- BiF6KRb2 in Fm-3m: DFT-HSE06 computed band gap 6.08 eV